Compound & Symmetry & Method & Result \\
\hline
Ti2VAlC & P4/mmm & r²SCAN & average Bader volume per Ti atom 10.8 Å3; average Bader volume per V atom 12.6 Å3; average Bader volume per Al atom 22.1 Å3; average Bader volume per C atom 13.2 Å3 \\
Pd8In2Al & Immm & r²SCAN & average Bader volume per Pd atom 17.7 Å3; average Bader volume per In atom 14.8 Å3; average Bader volume per Al atom 6.1 Å3 \\
Mg3Rh4Ga & P4/mmm & r²SCAN & average Bader volume per Mg atom 5.0 Å3; average Bader volume per Rh atom 21.8 Å3; average Bader volume per Ga atom 12.2 Å3 \\
MgZn2Al6 & C2/m & r²SCAN & average Bader volume per Mg atom 5.9 Å3; average Bader volume per Zn atom 19.0 Å3; average Bader volume per Al atom 17.1 Å3 \\
ScCoGe3 & Cmmm & r²SCAN & average Bader volume per Sc atom 11.9 Å3; average Bader volume per Co atom 14.3 Å3; average Bader volume per Ge atom 19.2 Å3 \\
Mn12SiP3 & P1 & r²SCAN & average Bader volume per Mn atom 12.0 Å3; average Bader volume per Si atom 15.9 Å3; average Bader volume per P atom 16.7 Å3 \\
BaLaZnRuO6 & P1 & r²SCAN & average Bader volume per Ba atom 20.2 Å3; average Bader volume per La atom 18.3 Å3; average Bader volume per Zn atom 8.4 Å3; average Bader volume per Ru atom 9.7 Å3; average Bader volume per O atom 11.9 Å3 \\
CuInHfSe3 & P21/m & r²SCAN & average Bader volume per Cu atom 13.3 Å3; average Bader volume per In atom 28.9 Å3; average Bader volume per Hf atom 13.2 Å3; average Bader volume per Se atom 30.1 Å3 \\
CsNaOsO4 & I-4 & r²SCAN & average Bader volume per Cs atom 36.4 Å3; average Bader volume per Na atom 9.8 Å3; average Bader volume per Os atom 17.9 Å3; average Bader volume per O atom 19.2 Å3 \\
NaSmP2S6 & P21/c & r²SCAN & average Bader volume per Na atom 10.1 Å3; average Bader volume per Sm atom 17.9 Å3; average Bader volume per P atom 10.5 Å3; average Bader volume per S atom 29.0 Å3 \\
Mg6Pd5As & Immm & r²SCAN & average Bader volume per Mg atom 5.6 Å3; average Bader volume per Pd atom 26.4 Å3; average Bader volume per As atom 28.4 Å3 \\
Y5PdIn2 & Pbam & r²SCAN & average Bader volume per Y atom 19.4 Å3; average Bader volume per Pd atom 38.2 Å3; average Bader volume per In atom 42.3 Å3 \\
LaPt2GaGe & P4/nmm & r²SCAN & average Bader volume per La atom 21.0 Å3; average Bader volume per Pt atom 23.4 Å3; average Bader volume per Ga atom 14.3 Å3; average Bader volume per Ge atom 15.3 Å3 \\
CaMnSi & P4/nmm & r²SCAN & average Bader volume per Ca atom 14.9 Å3; average Bader volume per Mn atom 14.8 Å3; average Bader volume per Si atom 32.5 Å3 \\
mullite-type BiMn2O5 & - & r2SCAN+U & average Bader volume per Bi atom 16.5 Å3; average Bader volume per Mn atom 7.9 Å3; average Bader volume per O atom 12.3 Å3 \\
KSb(PO4)2 & R-3 & r²SCAN & average Bader volume per K atom 22.1 Å3; average Bader volume per Sb atom 8.4 Å3; average Bader volume per P atom 2.9 Å3; average Bader volume per O atom 16.1 Å3 \\